When the gas-phase formation of SiBr$_{3}$CH$_{2}$CH$_{3}$ and Zn(C$_{2}$H$_{5}$)Br from SiBr$_{4}$ and Zn(C$_{2}$H$_{5}$)$_{2}$ via ligand exchange is calculated with ωB97M-V//ωB97X-D3(BJ) (remark: not checked against measurements), the singlet TS enthalpy relative to isolated reactants (T = 298 K) is 82.2 kJ mol⁻¹.